Computed values

OsPdAl₂(102) surface [P4/mmm] | DFT (r2SCAN) | surface energy: 2.10 J/m2
MgCdZn₂Te₄ [I-4], neutral Zn vacancy, Zn-rich | r2SCAN+rVV10 | formation energy: 2.92 eV
weberite-type Ho₃TaO₇ | hybrid DFT (HSE06) (remark: 4f levels left out) | computed least direct gap: 5.35 eV
V₂Ru₃In(001) surface [P4/mmm] | DFT (r2SCAN) | surface energy: 1.55 J/m2
NdCu₂Ge₂(104) surface [I4/mmm] | DFT (r2SCAN) | surface energy: 1.18 J/m2
Cs₂Mo₃O₁₀ [C2/c] | derived from HSE06, and from the study of self-trapping (r2SCAN, with the carrier's self-interaction removed), with any spin-orbit correction | computed band gap, with any spin-orbit shift, less the depth of the self-trapped electron's level: 3.27 eV
Cu4Ge [I4/m] | OFR2 | density: 9.06 g/cm³ | states at Fermi level: 0.26 per eV per atom
Pb27AuTi2O33 [P1] | r2SCAN+rVV10 (remark: the magnetic order is undecided) | net magnetic moment: 0.02 μB/atom